First-principles data

Compound, Symmetry, Method, Calculated band gap with spin-orbit coupling [eV]
monoclinic Hg4InGa7O16, C2/m, HSE06, 2.06
trigonal SrLa5Ga5HfO18, P3, HSE06, 5.70
orthorhombic BiGaGe10O24, Cmm2, HSE06, 2.03